HSE06@PBE run on monoclinic ordered Mg0.5Zn0.5SnO3 (Pm, #6), uniaxial strain ε = +0.5% along [010] finished: calculated VBM–CBM gap = 2.09 eV
DFT (r2SCAN) run on rock-salt CsCl (Fm-3m) finished: calculated VBM–CBM gap = 5.48 eV; vs observed: CsCl (Pm-3m): band gap = 8.2 eV
DFT (PBEsol) run on tetragonal MnFe4Pt2Ni3 (P4mm, #99) finished: calculated VBM–CBM gap = 0.00 eV
r²SCAN+D3(BJ)-ATM run on orthorhombic K2S3 (Cmc21, #36), (001) biaxial strain, ε∥ = +3%, ε⊥ = 0 finished: calculated VBM–CBM gap = 1.58 eV
DFT (PBE) run on monoclinic Ta3VO10 (Pm, #6), uniaxial strain ε = -2% along [100] finished: calculated VBM–CBM gap = 1.39 eV
DFT (PBE) run on WHfO4 (P-6m2) finished: calculated VBM–CBM gap = 0.00 eV
DFT (LDA) run on BC2As (Pmm2), +2% biaxial strain in the (100) plane, other dimensions held finished: calculated VBM–CBM gap = 0.00 eV
DFT (r2SCAN) run on hexagonal InScO3 (P63/mmc, #194) finished: calculated VBM–CBM gap = 2.98 eV
DFT (PBEsol) run on tetragonal ordered PbTi0.5Hf0.5O3 (I4mm, #107) finished: calculated VBM–CBM gap = 2.21 eV
hybrid DFT (HSE06) run on tetragonal BiScO3 (P4mm, #99), pressurized to 2 GPa finished: calculated VBM–CBM gap = 2.24 eV
rev-vdW-DF2 run on fluorite-type PtSn2 (Fm-3m, #225) finished: calculated VBM–CBM gap = 0.00 eV
DFT (PBEsol) run on monoclinic ordered NbAs0.5P1.5 (Cm, #8), uniaxial strain ε = -1.5% along [001] finished: calculated VBM–CBM gap = 0.00 eV
GW (G0W0 from PBE) run on monoclinic ordered PbGe0.5Si0.5O4 (C2/m, #12) (remark: doubtful: the step to a band edge, which was taken from another method's bands, may not hold here) finished: calculated VBM–CBM gap = 0.49 eV
DFT (PBE) run on monoclinic ordered AlTa0.5Nb0.5O4 (Cm, #8), -2% biaxial strain parallel to (001) finished: calculated VBM–CBM gap = 3.47 eV
GW (G0W0 from PBE) run on hexagonal KNbSe2 (P63/mmc, #194), (0001) biaxial strain, ε∥ = -3%, ε⊥ = 0 finished: calculated VBM–CBM gap = 1.13 eV
hybrid DFT (HSE06) run on tetragonal ordered CdS0.4Se0.6 (I-4m2, #119) finished: calculated VBM–CBM gap = 1.62 eV